Simulation summary

Compound	Space group	System	Theory	Result
Hg4SSe3	Cm, monoclinic	in the Cd4SSe3 lattice	GGA-PBEsol	average nearest-neighbor distance 2.578 angstrom; average distance from the Hg site to its 4 nearest neighbors 2.603 angstrom
CdBr2	-	2D sheet	r²SCAN	average nearest-neighbor distance 2.798 angstrom; geometric thickness (center to center of the outermost atoms) 3.130 angstrom; a 4.018 angstrom; average distance from the Br site to its 3 nearest neighbors 2.798 angstrom
Hf2TiS6	P-3m1, trigonal	in the Hf2TiSe6 lattice	r2SCAN+D3(BJ)	average nearest-neighbor distance 2.532 angstrom; average distance from the S site to its 3 nearest neighbors 2.532 angstrom
CdZnTe2	R3m, rhombohedral	strained +3.38% in shear between [1-100] and [11-20]	GGA-PBEsol	average nearest-neighbor distance 2.672 angstrom; min. Zn–1NN distance 2.626 angstrom; maximum first-shell bond length around zinc 2.697 angstrom
scheelite-type SrMoO4	-	strained +3% in shear between [001] and [110]	GGA-PBE	average nearest-neighbor distance 1.917 angstrom; min. O–1NN distance 1.783 angstrom; maximum first-shell bond length around oxygen 1.786 angstrom
In2AsSb	R3m, rhombohedral	ε = +2% along [1-100], all other strain components zero	GGA-PBEsol	average nearest-neighbor distance 2.712 angstrom; min. In–1NN distance 2.643 angstrom; maximum first-shell bond length around indium 2.842 angstrom
Mn3SnC	Pm-3m, cubic	+2% (001) biaxial strain, out-of-plane dimension fixed	GGA-PBE	average nearest-neighbor distance 2.130 angstrom; min. Mn–1NN distance 1.948 angstrom; maximum first-shell bond length around manganese 1.986 angstrom
MgCd2ZnO4	Pm	+1.6% biaxial strain in the (100) plane, other dimensions held	GGA-PBEsol	average nearest-neighbor distance 2.046 angstrom; min. Cd–1NN distance 2.205 angstrom; maximum first-shell bond length around cadmium 2.261 angstrom
CuZnO2	P3m1, trigonal	strained +2.25% in shear between [1-100] and [0001]	r²SCAN	average nearest-neighbor distance 1.943 angstrom; min. Zn–1NN distance 1.941 angstrom; maximum first-shell bond length around zinc 2.008 angstrom
PtPdNi2Si4	Pm, monoclinic	+1.6% (001) biaxial strain, out-of-plane dimension fixed	GGA-PBEsol	average nearest-neighbor distance 2.358 angstrom; min. Ni–1NN distance 2.356 angstrom; maximum first-shell bond length around nickel 2.838 angstrom
Mg3ZnSe4	P3m1, trigonal	in the Cd3ZnSe4 lattice	GGA-PBEsol	average nearest-neighbor distance 2.566 angstrom; average distance from the Mg site to its 4 nearest neighbors 2.608 angstrom
NbTa2O6	P-3m1, trigonal	+2.4% (0001) biaxial strain, out-of-plane dimension fixed	GGA-PBE	average nearest-neighbor distance 2.118 angstrom; min. Ta–1NN distance 2.037 angstrom; maximum first-shell bond length around tantalum 2.264 angstrom
Ba2MnCdO4	P4/mmm, tetragonal	+2.4% (001) biaxial strain, out-of-plane dimension fixed	GGA-PBEsol	average nearest-neighbor distance 2.226 angstrom; min. O–1NN distance 1.911 angstrom; maximum first-shell bond length around oxygen 1.972 angstrom
Al5InTe3Se3	-	2D sheet, in-plane strain: +4%, biaxial	r²SCAN	average nearest-neighbor distance 2.573 angstrom; geometric thickness (center to center of the outermost atoms) 5.056 angstrom; min. Te–1NN distance 2.687 angstrom; maximum first-shell bond length around tellurium 2.734 angstrom
HfSiO4	C2/m, monoclinic	in the HfTiO4 lattice	GGA-PBE	average nearest-neighbor distance 1.892 angstrom; average distance from the Si site to its 6 nearest neighbors 1.899 angstrom
RuRhCo2	C2/m, monoclinic	+2% (100) biaxial strain, out-of-plane dimension fixed	GGA-PBE	average nearest-neighbor distance 2.592 angstrom; min. Rh–1NN distance 2.616 angstrom; maximum first-shell bond length around rhodium 2.683 angstrom